Calculated properties

With PBEsol ΔSCF on r2SCAN+rVV10 geometries, we obtain for a surface O atom (bonded to Si, and to Si of the adsorbate; level with the adsorbate-free surface's top heavy atom) beside the adsorbed product of the step O-SiMe2(NMe2)* + N2H4 → O-SiMe2(NHNH2)* + HNMe2 (earlier: SiMe2(NMe2)2 binds at O-H and loses NMe2 as HNMe2) on α-cristobalite SiO2(101) with 4.9 single silanols per nm² (coverage 0.61 per nm²) (remark: its lab check passed, but had no case like this; the product may have lower forms) a core-level O 1s binding energy (from the vacuum level of the adsorbate-free surface, calibrated to one measured line) of 537.55 eV and a core-level O 1s binding-energy shift (relative to the substrate's own line) of -0.40 eV.
With HSE06 ΔSCF on r2SCAN+rVV10 geometries, we obtain for an O atom (bonded to C and Hf, and to Al of the surface; O-C 1.42 Å, O-Hf 2.33 Å, O-surface Al 1.85 Å) of intact adsorbed Hf(OMe)4 on amorphous Al₂O₃ with 7.2 OH groups/nm² (at a coverage of 0.90/nm²) (remark: its lab check passed, but had no case like this; one small patch, and a learned potential made the glass; the surface is metastable, as it has a lower form; partly dissociated, with a bond stretched by over 18%; a bond of the surface opens) a core-level O 1s binding energy (from the vacuum level of the adsorbate-free surface, calibrated to one measured line) of 536.58 eV and a core-level O 1s binding-energy shift (relative to the substrate's own line) of 0.59 eV.
With r2SCAN ΔSCF on r2SCAN+rVV10 geometries, we obtain for a surface O atom (bonded to H and Hf, and to Al of the adsorbate; 0.1 Å above the adsorbate-free surface's top heavy atom) beside the adsorbed product of the step O-H* + AlEt3 → O-AlEt2* + C2H6 on hydroxylated (-111) face of monoclinic-phase HfO₂ bearing 2.3 terminal and 2.3 bridging OH groups per square nanometer (at a coverage of 0.76/nm²) (remark: its lab check passed, but had no case like this; the product may have lower forms) a core-level O 1s binding energy (from the vacuum level of the adsorbate-free surface, calibrated to one measured line) of 537.10 eV, a core-level O 1s binding-energy shift (relative to the substrate's own line) of 1.90 eV, an initial-state part of the O 1s shift (relative to the substrate's own line) of 0.63 eV and a final-state (screening) part of the O 1s shift (relative to the substrate's own line) of 1.27 eV.